Computed values

With DFT (PBE), we obtain for rhombohedral ordered LiTa₀.₅Nb₀.₅O₃ (R3, rhombohedral) (R3-type order, 100% pairs of dissimilar atoms) a volume of 11 Å3/atom. With RPBE, we obtain for FeB-type HfSi (-1.2% (100) biaxial strain) a mean density of states in a window of roughly ±0.2 eV centred on E_F of 0.220 states/eV per atom. With PW91, we obtain for orthorhombic PdCoPt₃Ni₃ intermetallic (Pmm2, orthorhombic) a magnetic moment per atom of 0.7 μ_B/atom. Calculations on rhombohedral Mo₂CB (R3̄m, rhombohedral) with DFT (r2SCAN) yield a mean density of states in a window of roughly ±0.2 eV centred on E_F of 0.362 states/eV per atom and an average Fermi velocity of 4.209 10⁵ m/s. Calculations on orthorhombic ordered NbW₀.₅Mo₀.₅Se₄ (Pmm2, orthorhombic) (-0.5% (010) biaxial strain) with rev-vdW-DF2 yield a mean density of states in a window of roughly ±0.4 eV centred on E_F of 0.560 states/eV per atom, an E(ε) − E(0) of 0.681 meV per atom and an average in-plane normal stress (+ tensile, − compressive) of -1.022 GPa. With CHGNet 0.3.0+D3(BJ) (machine-learned potential), we obtain for monoclinic ordered In₀.₇₅Ga₀.₂₅N (Pm, monoclinic) (+0.75% (001) biaxial strain) an E(ε) − E(0) of 0.702 meV per atom and an average in-plane normal stress (+ tensile, − compressive) of 0.983 GPa. Calculations on orthorhombic niobium tungsten molybdenum sulfide (NbWMo₂S₈) (Pmm2, orthorhombic) with GFN1-xTB (tight binding) yield a frequency of the lowest Γ-point optical mode (negative values denote imaginary frequencies) of 19.62 cm⁻¹. With DFT (PBE), we obtain for trigonal BeCd₂Se₂Te (P3m1, trigonal) a calculated density of 5.253 g cm⁻³, an average nearest-neighbor distance of 2.494 Å, a lattice constant a of 4.248 Å, a lattice parameter c of 10.51 Å and an average Be-site bond length (4 nearest neighbors) of 2.477 Å. With GFN1-xTB (tight binding), we obtain for hexagonal AlB₇As₈ (P6̄m2, hexagonal) a volume of 17 Å3/atom. With DFT (PBEsol), we obtain for monoclinic ordered GaP₀.₅Sb₀.₂₅As₀.₂₅ (Cm, monoclinic) a lattice constant a of 14.85 Å, a unit-cell edge length b of 3.992 Å, a lattice parameter c of 6.909 Å, a calculated density of 4.921 g cm⁻³, an average nearest-neighbor distance of 2.408 Å and a lattice parameter β (conventional cell) of 117.6 degrees. With PBE+U, we obtain for rhombohedral nickel tungsten oxide (Ni₃WO₆) (R3, rhombohedral) a lattice constant a of 5.140 Å and a lattice parameter c of 14.03 Å. Calculations on orthorhombic Ti₂MnCo₃ intermetallic (Pmma, orthorhombic) with DFT (PBE) yield a magnetic moment per atom of 1.0 μ_B/atom. With hybrid DFT (HSE06), we obtain for tetragonal Pb₂BiPO₆ (P4/mmm, tetragonal) a theoretical E_gap of 0.0 eV. Calculations on HfMoN2 (Imm2) with DFT (PBE) yield a mean density of states in a window of roughly ±0.2 eV centred on E_F of 0.369 states/eV per atom. With DFT (LDA), we obtain for orthorhombic platinum cobalt silicide (PtCoSi₂) (Pmc2₁, orthorhombic) (+2.4% [100] uniaxial strain) a volume of 13 Å3/atom. With PET-OMat-S (machine-learned potential), we obtain for trigonal TiTa₂CN₂ (P3̄m1, trigonal) (remark: without LO-TO splitting) a top zone-centre optical mode of 631 cm⁻¹. Calculations on TaRuZn2 (Fm-3m) with WC yield a theoretical E_gap of 0.0 eV. Calculations on SrCa2MgGe2 (Pmn21) with PBE0 (remark: doubtful: the step to a band edge, which was taken from another method's bands, may not hold here) yield a theoretical min. direct gap of 1.025 eV. Calculations on HfTi7Si7Ge (Pm) (+1.5% biaxial strain in the (001) plane) with DFT (r2SCAN) yield a volume of 16 Å3/atom. With PBE+U, we obtain for orthorhombic manganese thallium oxide (Mn₂TlO₄) (Pnma, orthorhombic) a maximum site-projected spin moment of 3.890 Bohr magnetons. Calculations on CdI2-type MgBr₂ (P3̄m1, trigonal) with PET-OMat-S+D3(BJ) (machine-learned potential) yield a volume of 26 Å3/atom. Calculations on hexagonal perovskite CsMgCl₃ (under biaxial strain of -3.6% in the (0001) plane, other dimensions fixed) with DFT (PBE) yield a frequency of the lowest Γ-point optical mode (negative values denote imaginary frequencies) of 35.23 cm⁻¹ and an average ε_∞ of 2.761. As measured, PdS2 (Pbca) has a formation enthalpy of -18.7 kcal/mol (298 K). Calculations on orthorhombic palladium sulfide (PdS₂) (Pbca, orthorhombic) with PET-MAD-S 1.6 (machine-learned potential) (remark: doubtful: it includes the strain energy of another functional's geometry) yield an E_form of -0.4 eV/atom. With PBE+D4, we obtain for rhombohedral C (R3̄, rhombohedral) (remark: doubtful: it includes the strain energy of another functional's geometry) a ΔE vs. the cubic diamond phase of 839.5 meV per atom. With DFT (PBEsol), we obtain for W3TiS4Se4 (P-6m2) a mean density of states in a window of roughly ±0.4 eV centred on E_F of 0.226 states/eV per atom. With DFT (PBE), we obtain for rhombohedral cesium lithium scandium chloride (Cs₂LiScCl₆) (R3̄m, rhombohedral) a theoretical E_gap of 3.8 eV. With MS2, we obtain for monoclinic ordered Sn₀.₂₅Si₀.₇₅O₂ (C2, monoclinic) (remark: doubtful: it includes the strain energy of another functional's geometry) an E_form of -2.6 eV/atom. With r2SCAN+D3(BJ), we obtain for a two-dimensional crystal of WSeTe a frequency of the lowest Γ-point optical mode (negative values denote imaginary frequencies) of 141.6 cm⁻¹. With PET-OMat-S+D3(BJ) (machine-learned potential), we obtain for trigonal ordered CdS₀.₅Se₀.₅ (P3m1, trigonal) (+0.5% (0001) biaxial strain) an E(ε) − E(0) of 0.388 meV per atom and an average in-plane normal stress (+ tensile, − compressive) of 0.444 GPa. With PET-OMat-S (machine-learned potential), we obtain for Ge3C (P3m1) a C44 of 43.78 GPa, a VRH Poisson's ratio of 0.281, a H_V (empirical estimate) of 6.322 GPa, a longitudinal wave velocity of the polycrystalline aggregate of 5.029 km/s, a transverse sound velocity v_t of the polycrystalline aggregate of 2.777 km/s and a θ_D^el of 354.3 K. With TPSS, we obtain for trigonal tin silicide (SnSi₅) (P3m1, trigonal) (-2.4% (0001) biaxial strain) a volume of 22 Å3/atom. With MACE-MPA-0 (machine-learned potential), we obtain for rhombohedral gallium aluminum sulfide (GaAlS₃) (R3̄c, rhombohedral) a frequency of the lowest Γ-point optical mode (negative values denote imaginary frequencies) of -96.99 cm⁻¹.